Computed values

| crystal | space group | case | functional | remark | result | lab value |
|---|---|---|---|---|---|---|
| Cs₂PdBr₄ | No. 139 | on the lattice of Rb2PdBr4 | r2SCAN | - | mean electronic relative permittivity 3.055; long-wavelength refractive index (mean over directions) 1.748 | - |
| CaPtCuSi2 | I-4m2 | - | r2SCAN | - | volume 16.7 Å³ per atom | - |
| tetragonal PtS | - | -4.5% biaxial strain in the (100) plane, other dimensions held | MS-PBEl | - | energy relative to the unstrained cell 106.4 meV/atom; mean in-plane stress, positive in tension -22.68 GPa | - |
| α-FeSi₂ | - | -0.8% biaxial strain in the (001) plane | HISS | - | calculated band gap 0.00 eV | unstrained FeSi2 (orthorhombic β, Cmce): band gap = 0.85 eV (298 K, direct) |
| K₂TeI₆ | No. 225 | - | r²SCAN+D3(BJ)-ATM | - | electron effective mass 0.26 electron masses | - |
| Al₃P₂As | No. 119 | +1.5% biaxial strain in the (001) plane | r2SCAN | - | lowest optical phonon at the zone centre (negative if imaginary) 119.1 cm⁻¹; mean lattice thermal conductivity at 300 K 53.36 W/(m K); lattice thermal conductivity across the c axis at 300 K 61.98 W/(m K); mean lattice thermal conductivity at 300 K with a single isotope of each element 53.36 W/(m K) | - |
| KRhSe₂ | No. 164 | - | r2SCAN | - | lowest optical phonon at the zone centre (negative if imaginary) 100.8 cm⁻¹; mean lattice thermal conductivity at 300 K 7.454 W/(m K); lattice thermal conductivity across the c axis at 300 K 9.785 W/(m K); lattice thermal conductivity along the c axis at 300 K 2.790 W/(m K); mean lattice thermal conductivity at 300 K with a single isotope of each element 7.672 W/(m K) | - |
| Xe | No. 194 | at 4.5 GPa | rVV10 | - | volume 40.5 Å³ per atom | - |
| CaCd₂Al₂Se₆ | No. 1 | - | PBEsol | - | volume 28.1 Å³ per atom | - |
| KCaCoH6 | F-43m | - | LDA | - | bulk modulus 46 GPa | - |
| CsRb2BiF6 | R3 | +0.5% biaxial strain in the (0001) plane | r2SCAN | - | strain normal to the (0001) plane -0.838 % | - |
| Ba₂OsBiO₆ | No. 148 | at 3 GPa | HSE06 | not the ground state | change in volume -2.019 % | - |
| Ni₂AuSi | No. 123 | - | SevenNet-0 (machine-learned potential) | - | formation energy -0.17 eV per atom | - |
| K₂ScRuO₆ | No. 225 | - | SG4 | - | density of states within about 0.2 eV of the Fermi level 0.361 states/eV per atom | - |
| Sc2AgC | R-3m | - | r²SCAN+SOC | - | density of states within about 0.2 eV of the Fermi level 0.845 states/eV per atom; mean Fermi velocity 2.975 10⁵ m/s | - |
| ZrNb₅C₆ | No. 123 | - | PET-MAD-S 1.6 (machine-learned potential) | - | lowest optical phonon at the zone centre (negative if imaginary) 66.92 cm⁻¹ | - |
| Ag₂Sc₂S₃Se | No. 5 | +2% biaxial strain in the (001) plane | r2SCAN | - | lattice constant a 13.33 Å; lattice constant b 5.979 Å; lattice constant c 5.647 Å; density 3.964 g/cm³; mean distance to the nearest neighbour 2.495 Å; shortest distance from Se to its first shell of neighbours 2.573 Å | - |
| HfCu | No. 129 | on the lattice of HfPd | HISS | - | lowest optical phonon at the zone centre (negative if imaginary) 116.6 cm⁻¹ | - |
| Zr₄AgAl₃ | No. 47 | - | PBEsol | - | density of states within about 0.2 eV of the Fermi level 0.772 states/eV per atom; shear modulus (Hill average) 40.83 GPa; Young's modulus (Hill average) 109.2 GPa; Poisson's ratio (Hill average) 0.337; longitudinal speed of sound in a polycrystal 5.226 km/s; transverse speed of sound in a polycrystal 2.590 km/s | - |
| TaBiV₂O₁₀ | No. 38 | - | r2SCAN | - | formation energy -2.05 eV per atom | - |
| Al2Ga3BP6 | Pmm2 | - | vdW-DF2 | - | formation energy -0.44 eV per atom | - |
| GeGa₄STe₆ | No. 164 | - | rVV10 | without LO-TO splitting | highest zone-center phonon 172 cm⁻¹ | - |
| RuB | No. 109 | - | LDA | - | density of states within about 0.2 eV of the Fermi level 0.628 states/eV per atom; mean Fermi velocity 3.204 10⁵ m/s; Drude plasma energy (mean over directions) 4.752 eV; Drude plasma energy (in the basal plane) 5.148 eV; Drude plasma energy (along c) 3.840 eV; resistivity times mean free path, ρλ (mean over directions) 9.419 10⁻¹⁶ Ω m² | - |
| MgB2S4 | I4/m | - | M11-L | - | hole mass (harmonic mean over directions) 0.734 m_e | - |
| HfTaNbC₂ | No. 44 | - | MACE-MPA-0 (machine-learned potential) | - | formation energy -0.71 eV per atom | - |
| Sr2CdP2 | P3m1 | - | PET-OMat-S (machine-learned potential) | without LO-TO splitting | highest zone-center phonon 228 cm⁻¹ | - |
| Co₄Ni | No. 71 | +2.4% biaxial strain in the (100) plane | LDA+SOC | - | magnetic moment 1.41 μB per atom | - |
| Cs2Ga2BiAsO | Cm | - | PBEsol | - | bulk modulus 25 GPa | - |
| Cu2PS4 | I-42m | +2.4% biaxial strain in the (001) plane | r2SCAN | - | strain normal to the (001) plane -3.526 % | - |
| PdTl₂Cl₆ | No. 225 | - | HSE06 | - | bulk modulus 14 GPa | - |
| KNa₂POS₃ | No. 8 | +4.5% biaxial strain in the (001) plane, other dimensions held | r²SCAN+D3(BJ)-ATM | - | mean electronic relative permittivity 3.077; long-wavelength refractive index (mean over directions) 1.754 | - |
| BSe | R-3m | on the lattice of BS | HSE06+BSE | - | refractive index at 589 nm with excitons 3.016 | - |